crystal & symmetry & functional & result \\
\hline
Ho4Ir7Ge6 & Im-3m & r2SCAN & electron occupation of the 4p subshell per germanium atom 2.9; occupied Ge 4p band center relative to the Fermi level -3.80 eV \\
ThGaLiCl$_{6}$ & P$\bar{3}$1c & r2SCAN+rVV10 & ⟨V$_{Bader}$⟩(Li) 3.7 Å^3; ⟨V$_{Bader}$⟩(Ga) 23.5 Å^3; ⟨V$_{Bader}$⟩(Th) 20.2 Å^3; ⟨V$_{Bader}$⟩(Cl) 33.6 Å^3 \\
HfBaSe$_{3}$ & P6$_{3}$/mmc & r2SCAN+rVV10 & imaginary dielectric function ε$_{2}$ (interband only) at 0.5 eV 2.8; imaginary dielectric function ε$_{2}$ (interband only) at 0.75 eV 2.7; imaginary dielectric function ε$_{2}$ (interband only) at 1 eV 11; imaginary dielectric function ε$_{2}$ (interband only) at 1.25 eV 5.8; imaginary dielectric function ε$_{2}$ (interband only) at 1.5 eV 2.3; imaginary dielectric function ε$_{2}$ (interband only) at 2 eV 1.8 \\
Ni4GaGe & Pmc21 & r2SCAN & worst-axis ρ$_{0λ}$ 30.0 ×10⁻¹⁶ Ω m² \\
C$_{2}$H$_{8}$NO$_{6}$P & P2$_{1}$/c & HSE06 & calculated E$_{g}$^dir 7.15 eV; calculated electronic band gap E$_{g}$ with SOC included 7.15 eV \\
HgLi$_{2}$GeF$_{8}$ & C2/m & r2SCAN & m* of holes at 9° from the a-axis 1.1 m_0; hole eff. mass (9° from ab-plane normal) 1.6 m_0 \\
AlIrV$_{6}$ & Pm$\bar{3}$ & r2SCAN & electric field gradient V$_{zz}$ at V -2.71 ×10²¹ V/m²; quadrupole asymmetry parameter for vanadium 0.47; magnitude of the V quadrupole coupling constant 3.41 MHz; highest NQR transition frequency for V 0.713 MHz; electric field gradient V$_{zz}$ at Ir 0.00 ×10²¹ V/m²; electric field gradient V$_{zz}$ at Al 0.00 ×10²¹ V/m² \\
AlLa$_{12}$Ge$_{5}$ & Immm & r2SCAN & net magnetic moment μ 0.04 μB per atom \\
RbNb4O6 & P4/mmm & r2SCAN & heat of formation -2.46 eV per atom \\
Ga$_{2}$YSr & P4/mmm & r2SCAN & first-neighbor distance r(Ga–Ga) 3.04 angstrom; NN Y–Ga separation 3.07 angstrom; NN Sr–Ga separation 3.40 angstrom \\
ScCa$_{2}$O$_{3}$ & Immm & r2SCAN & ω$_{p}$ 4.19 eV; square root of the mean-square Fermi velocity 5.51 ×10⁵ m/s; electrical resistivity times electron MFP 15.8 ×10⁻¹⁶ Ω m²; lowest free-carrier plasma energy 3.79 eV; largest principal value of ω$_{p}$ 4.40 eV; resistivity scaling figure of merit ρλ for the best axis 14.8 ×10⁻¹⁶ Ω m² \\
Mg$_{2}$AtBr$_{3}$ & P$\bar{3}$m1 & r2SCAN+rVV10 & NN Mg–Br separation 2.69 angstrom; NN Mg–At separation 2.96 angstrom \\